{"compound": "MoRu", "space_group": "P-6m2", "system": "(11-20) surface, 5.5 Å film", "method": "PET-MAD-S 1.6 (machine-learned potential)", "surface energy σ [J/m2]": 2.96}
{"compound": "AlGa2N3", "space_group": "P-3m1", "system": "(10-10) surface, 10.3 Å film", "method": "GGA-PBE", "surface energy σ [J/m2]": 2.75}
{"compound": "Hg₂Zn₃S₅", "space_group": "R3m, no. 160", "system": "(112̄0) surface, slab thickness = 7.8 Å", "method": "rVV10", "remark": "doubtful: it includes the strain energy of another functional's geometry", "surface energy σ [J/m2]": 0.40}
{"compound": "InGaAsSb", "space_group": "R3m, no. 160", "system": "(112̄0) surface, slab thickness = 8.8 Å", "method": "MACE-MPA-0 (machine-learned potential)", "surface energy σ [J/m2]": 0.43}
{"compound": "Nb2CN", "space_group": "P3m1", "system": "(11-20) surface, 4.9 Å film", "method": "GGA-PBEsol", "surface energy σ [J/m2]": 1.58}
{"compound": "PbSnSTe", "space_group": "R3m", "system": "(11-20) surface, 8.6 Å film", "method": "r2SCAN meta-GGA", "remark": "doubtful: it includes the strain energy of another functional's geometry", "surface energy σ [J/m2]": 0.20}
{"compound": "TiMoC", "space_group": "P3m1, no. 156", "system": "(112̄0) surface, slab thickness = 7.5 Å", "method": "GGA-PBEsol", "remark": "doubtful: it includes the strain energy of another functional's geometry", "surface energy σ [J/m2]": 3.26}
{"compound": "PdAuSn₆Bi₂", "space_group": "P2, no. 3", "system": "(001) surface, slab thickness = 11.7 Å", "method": "PET-MAD-S 1.6 (machine-learned potential)", "surface energy σ [J/m2]": 0.34}
{"compound": "CrMoCN", "space_group": "P3m1, no. 156", "system": "(112̄0) surface, slab thickness = 4.2 Å", "method": "r2SCAN meta-GGA", "remark": "doubtful: it includes the strain energy of another functional's geometry", "surface energy σ [J/m2]": 2.74}
{"compound": "MgCd₂ZnS₄", "space_group": "P3m1, no. 156", "system": "(112̄0) surface, slab thickness = 8.0 Å", "method": "PET-OMAD-S (machine-learned potential)", "surface energy σ [J/m2]": 0.40}
{"compound": "beta-WP₂", "system": "(100) surface, slab thickness = 9.5 Å", "method": "r2SCAN meta-GGA", "remark": "doubtful: it includes the strain energy of another functional's geometry", "surface energy σ [J/m2]": 2.59}
{"compound": "body-centered cubic W", "system": "(110) surface, slab thickness = 11.3 Å", "lab value": "W (Im-3m): mean surface energy = 2.9 J/m²", "method": "WC", "remark": "doubtful: it includes the strain energy of another functional's geometry", "surface energy σ [J/m2]": 3.55}
{"compound": "Ir2Se3", "space_group": "Pbcn", "system": "(010) surface, 9.5 Å film", "method": "LAK", "remark": "doubtful: it includes the strain energy of another functional's geometry", "surface energy σ [J/m2]": 0.97}
{"compound": "Ni₃Sn", "space_group": "P6₃/mmc, no. 194", "system": "(0001) surface, slab thickness = 10.5 Å", "method": "RPBE", "remark": "doubtful: it includes the strain energy of another functional's geometry", "surface energy σ [J/m2]": 1.07}
{"compound": "AuCuSn₈", "space_group": "C222, no. 21", "system": "(010) surface, slab thickness = 17.7 Å", "method": "GGA-PBE", "surface energy σ [J/m2]": 0.33}
{"compound": "Ni₂Ge", "space_group": "P6₃/mmc, no. 194", "system": "(112̄0) surface, slab thickness = 6.0 Å", "method": "GGA-PBEsol", "surface energy σ [J/m2]": 1.60}
{"compound": "LaCu₂", "space_group": "P6/mmm, no. 191", "system": "(112̄0) surface, slab thickness = 10.7 Å", "method": "PBE+D4", "remark": "doubtful: it includes the strain energy of another functional's geometry", "surface energy σ [J/m2]": 1.46}
{"compound": "Mg3Zn2O5", "space_group": "Immm", "system": "(010) surface, 4.2 Å film", "method": "DFT-LDA", "surface energy σ [J/m2]": 1.10}
{"compound": "Ti3Mo4", "space_group": "C2/m", "system": "(110) surface, 12.7 Å film", "method": "PET-OMat-S (machine-learned potential)", "surface energy σ [J/m2]": 2.40}
{"compound": "rock-salt ScN", "system": "(001) surface, slab thickness = 11.3 Å", "method": "LAK", "remark": "doubtful: it includes the strain energy of another functional's geometry", "surface energy σ [J/m2]": 1.30}
{"compound": "TiVSi4", "space_group": "Amm2", "system": "(010) surface, 5.2 Å film", "method": "GGA-PBEsol", "surface energy σ [J/m2]": 2.13}
{"compound": "IrSbS", "space_group": "Pmn2₁, no. 31", "system": "(100) surface, slab thickness = 9.6 Å", "method": "SCAN", "remark": "doubtful: it includes the strain energy of another functional's geometry", "surface energy σ [J/m2]": 1.64}
{"compound": "VSiC₂", "space_group": "R3m, no. 160", "system": "(112̄0) surface, slab thickness = 7.7 Å", "method": "GGA-PBE", "remark": "doubtful: it includes the strain energy of another functional's geometry", "surface energy σ [J/m2]": 2.19}
{"compound": "anti-K2NiF4-type Ca₄P₂O", "system": "(100) surface, slab thickness = 6.8 Å", "method": "r2SCAN meta-GGA", "surface energy σ [J/m2]": 1.12}
{"compound": "BiTaTe₄", "space_group": "Pmn2₁, no. 31", "system": "(100) surface, slab thickness = 3.9 Å", "method": "PET-MAD-S 1.6 (machine-learned potential)", "surface energy σ [J/m2]": 0.19}
{"compound": "CsCl-type AuMg", "system": "(110) surface, slab thickness = 9.2 Å", "method": "GGA-PBEsol", "surface energy σ [J/m2]": 0.96}
{"compound": "MgScAlO₄", "space_group": "R3m, no. 160", "system": "(112̄0) surface, slab thickness = 8.2 Å", "method": "SevenNet-l3i5 (machine-learned potential)", "surface energy σ [J/m2]": 1.20}
{"compound": "Pd2GeSi", "space_group": "P21/m", "system": "(010) surface, 5.2 Å film", "method": "PET-OMat-S (machine-learned potential)", "surface energy σ [J/m2]": 1.03}
{"compound": "In₂GaP₂Sb", "space_group": "P3m1, no. 156", "system": "(112̄0) surface, slab thickness = 8.5 Å", "method": "WC", "remark": "doubtful: it includes the strain energy of another functional's geometry", "surface energy σ [J/m2]": 0.45}
{"compound": "Fe₂O₃", "space_group": "R3̄c, no. 167", "system": "(101̄1) surface, slab thickness = 7.8 Å", "lab value": "Fe2O3 (haematite, R-3c): mean surface energy = 1.357 J/m² (surface free energy in vacuo)", "method": "rigid-ion Morse (force field)", "surface energy σ [J/m2]": 4.16}
{"compound": "B2 CoAl", "space_group": "Pm-3m", "system": "(110) surface, 10.0 Å film", "method": "GGA-PBE", "remark": "doubtful: it includes the strain energy of another functional's geometry", "surface energy σ [J/m2]": 2.11}
{"compound": "collapsed tetragonal CaFe2As2", "space_group": "I4/mmm", "system": "(101) surface, 11.0 Å film", "method": "GGA-PBE", "remark": "doubtful: it includes the strain energy of another functional's geometry", "surface energy σ [J/m2]": 1.35}